Calculated properties

compound  symmetry  functional  theoretical E_gap [eV]  experiment
Cr2 Mn1 Te6 V1  R3, no. 146  r2SCAN+rVV10  0.00  -
FeIn2TeSe3  P1  HSE06 hybrid DFT  1.99  -
geikielite (MgTiO3)  R-3, no. 148  GW (G0W0@r2SCAN)  5.91  band gap = 3.7 eV (geikielite)
Cd1 K2 Sn1  Cmcm, no. 63  HSE06 hybrid DFT  0.29  -
Cu2 O5 W1  C2/m, no. 12  HSE06 hybrid DFT  3.31  -
Gd1 Lu1 O8 V2  I-4m2, no. 119  HSE06 hybrid DFT  4.47  -
Ba1 Cd1 P1 Sb1 Yb1  Cmc21, no. 36  HSE06 hybrid DFT  0.59  -
Mn1 S5 Sb1 Sn2  Cmc21, no. 36  HSE06 hybrid DFT  0.00  -